Computed values

tetragonal Au4 Sc1 Zn3 (P4/mmm) was studied in r2SCAN+SOC, where its volume per atom equals 16.5 Å³/atom.
LiZnPO4 (I-4) (-1% uniaxial strain along [100]) was studied in optB88-vdW+U, where its calculated minimum direct band gap equals 5.552 eV.